First-principles data

## RuTi [Pm-3m], dissolved Pd, rich limits set by the pure elements or spontaneous vacancies, ignoring other compounds
RPBE on r2SCAN geometries results
remark: the same calculation in r2SCAN missed its lab check; this route is in doubt
activation energy for Ru-vacancy-mediated diffusion at equilibrium under Ru-rich conditions, referenced to the most stable site: 6.35 eV
activation energy for Ru-vacancy-mediated diffusion at equilibrium under Ti-rich conditions, referenced to the most stable site: 4.67 eV

## Ru2Al3 [I4/mmm], dissolved Nb, rich limits set by the pure elements or spontaneous vacancies, ignoring other compounds
optB86b-vdW on r2SCAN geometries results
remark: the same calculation in r2SCAN missed its lab check; this route is in doubt
activation energy for Ru-vacancy-mediated diffusion at equilibrium under Ru-rich conditions, referenced to the most stable site: 7.90 eV
activation energy for Al-vacancy-mediated diffusion at equilibrium under Ru-rich conditions, referenced to the most stable site: 2.95 eV
activation energy for Ru-vacancy-mediated diffusion at equilibrium under Al-rich conditions, referenced to the most stable site: 3.54 eV
activation energy for Al-vacancy-mediated diffusion at equilibrium under Al-rich conditions, referenced to the most stable site: 4.16 eV

## RuAl (ruthenium aluminide) [No. 221], La solute, element-rich limits at μ_i = μ_i(pure element) or where a vacancy formation energy reaches zero, other compounds neglected
optB86b-vdW on r2SCAN geometries results
remark: the same calculation in r2SCAN missed its lab check; this route is in doubt
activation energy for Ru-vacancy-mediated diffusion at equilibrium under Ru-rich conditions, referenced to the most stable site: 4.89 eV
activation energy for Al-vacancy-mediated diffusion at equilibrium under Ru-rich conditions, referenced to the most stable site: 5.04 eV
activation energy for Ru-vacancy-mediated diffusion at equilibrium under Al-rich conditions, referenced to the most stable site: 2.30 eV
activation energy for Al-vacancy-mediated diffusion at equilibrium under Al-rich conditions, referenced to the most stable site: 7.48 eV